1. amorphous SiO2 with a surface OH density of 4.1 nm⁻², Ta atom (bonded to 5 F, and to O of the surface) of intact adsorbed TaF5, coverage = 0.69/nm2: r²SCAN ΔSCF on r²SCAN+rVV10 geometries (remark: not checked against measurements; one small patch, and a learned potential made the glass; the surface is metastable, as it has a lower form; less sure for a transition metal in a compound) XPS chemical shift of Ta 4f7/2 vs. Ta bonded to 5 F in TaF5(g) -1.41 eV, initial-state Ta 4f7/2 chemical shift referenced to Ta bonded to 5 F atoms in the free TaF5 molecule -0.48 eV, final-state contribution to the Ta 4f7/2 core-level shift relative to Ta bonded to 5 F in gas-phase TaF5 -0.93 eV
2. distorted form of the adsorbate-free c-TaN(100) surface, surface Ta atom (bonded to 5 N, and to O of the adsorbate; 0.5 Å below the adsorbate-free surface's top heavy atom; one of 2 alike) beside intact adsorbed O2, coverage = 0.65/nm2: RPBE ΔSCF on r²SCAN+rVV10 geometries (remark: its lab check passed, but had no case like this; the thin slab distorts; the surface is metastable, as it has a lower form; the slab is probably too thin, so it may be 0.4 eV off; at best metastable, as a reacted form is lower) Ta 4f7/2 binding energy shift relative to the substrate peak -0.16 eV